{"formula": "Mo4N3", "sg": "Cmmm", "xc": "PBEsol", "bulk modulus [GPa]": 355}
{"formula": "K2LiSb", "sg": "R3m", "xc": "optB88-vdW", "bulk modulus [GPa]": 14}
{"formula": "Pb5HgTe6", "sg": "C2/m, #12", "xc": "PET-MAD-S 1.6 (machine-learned potential)", "bulk modulus [GPa]": 38}
{"formula": "TiVMoPt", "sg": "F-43m, #216", "xc": "SG4", "bulk modulus [GPa]": 231}
{"formula": "ordered Sc0.5In0.5N", "sg": "P3m1, #156", "xc": "PBEsol", "bulk modulus [GPa]": 140}
{"formula": "LaZnCu4", "sg": "F-43m, #216", "xc": "PBEsol", "bulk modulus [GPa]": 106}
{"formula": "Ti4Pt3Cu", "sg": "Pmmm, #47", "xc": "PBEsol", "bulk modulus [GPa]": 195}
{"formula": "CdZn4STe4", "sg": "I-4, #82", "xc": "MACE-MPA-0 (machine-learned potential)", "bulk modulus [GPa]": 45}
{"formula": "Sc4Se3STe2", "sg": "C2, #5", "xc": "PET-MAD-S 1.6 (machine-learned potential)", "bulk modulus [GPa]": 46}
{"formula": "LaAuS2", "sg": "Pmma, #51", "xc": "PBEsol", "bulk modulus [GPa]": 53}
{"formula": "V6RhGa", "sg": "Pm-3, #200", "xc": "PBEsol", "bulk modulus [GPa]": 211}
{"formula": "HfZrRh2Sb2", "sg": "R3m, #160", "xc": "PET-MAD-S 1.6+D3(BJ) (machine-learned potential)", "bulk modulus [GPa]": 144}
{"formula": "ordered AlP0.6As0.4", "sg": "Imm2, #44", "xc": "GFN1-xTB (tight binding)", "bulk modulus [GPa]": 69}
{"formula": "MgHg2Se2Te", "sg": "Imm2", "xc": "PET-OMat-S (machine-learned potential)", "bulk modulus [GPa]": 38}
{"formula": "CoAu2AgIn", "sg": "P3m1, #156", "xc": "PET-OMat-S (machine-learned potential)", "bulk modulus [GPa]": 90}
{"formula": "TiAl", "sg": "P-6m2", "xc": "PET-OMAD-S (machine-learned potential)", "bulk modulus [GPa]": 87, "experiment": "TiAl (γ, P4/mmm): bulk modulus = 111 GPa"}
{"formula": "Pt2In2B", "sg": "Immm", "xc": "PET-MAD-S 1.6 (machine-learned potential)", "bulk modulus [GPa]": 148}
{"formula": "MnPd7", "sg": "Fm-3m, #225", "xc": "HSE06", "remark": "not the ground state", "bulk modulus [GPa]": 164}
{"formula": "Li2Pb2PSb", "sg": "R3m, #160", "xc": "SevenNet-0 (machine-learned potential)", "bulk modulus [GPa]": 31}
{"formula": "Hf2Mo", "sg": "Cmcm", "xc": "HSE06", "bulk modulus [GPa]": 127}
{"formula": "Ca4Fe", "sg": "Pm-3m", "xc": "PBEsol", "bulk modulus [GPa]": 22}
{"formula": "BaSbO3", "sg": "P-1, #2", "xc": "SevenNet-l3i5 (machine-learned potential)", "bulk modulus [GPa]": 117}
{"formula": "Nb2CrFe", "sg": "Fm-3m, #225", "xc": "MACE-MPA-0 (machine-learned potential)", "bulk modulus [GPa]": 212}
{"formula": "MgBeZn2Te4", "sg": "P3m1, #156", "xc": "PBEsol", "bulk modulus [GPa]": 47}
{"formula": "SrPbP", "sg": "P4/nmm, #129", "xc": "r2SCAN", "bulk modulus [GPa]": 42}
{"formula": "Ti2Ir2Rh3Pt", "sg": "Fmmm, #69", "xc": "HSE06", "bulk modulus [GPa]": 291}
{"formula": "ZrHfN2", "sg": "Pmma", "xc": "PBEsol", "bulk modulus [GPa]": 272}
{"formula": "Ti4SnGeAs2Te4", "sg": "I-42m, #121", "xc": "rVV10", "bulk modulus [GPa]": 79}
{"formula": "CaLaPdZn2", "sg": "Imm2, #44", "xc": "PBEsol", "bulk modulus [GPa]": 62}
{"formula": "AuAgSn", "sg": "Imm2, #44", "xc": "PBEsol", "bulk modulus [GPa]": 65}
{"formula": "ordered Ga0.2Al0.8Sb", "sg": "Cm, #8", "xc": "HSE06", "bulk modulus [GPa]": 56}
{"formula": "ordered Ta0.5Nb0.5", "sg": "Fd-3m, #227", "xc": "PBEsol", "bulk modulus [GPa]": 197}